[ωB97M-V/SMD//B3LYP-D4 with no outer waters] [Ga(C₂H₈N₂)₃]³⁺(aq), octahedral, singlet, ligand bound by 6 amine N; ligand, in any protonation state: ethylenediamine: intrinsic atomic orbital charge on Ga = 1.15 e, mean intrinsic atomic orbital charge per ethylenediamine ligand = 0.62 e, intrinsic atomic orbital charge on the most positive H = 0.349 e